DFT results

When a 2D sheet of TaS₂ (uniaxially strained in-plane by +2.4%, normal to a shortest lattice vector) is calculated with rSCAN, the electron work function is 6.16 eV.
We ran GGA-PBEsol on a sheet of Hf4Se3Te5 and found that its electron work function is 4.77 eV.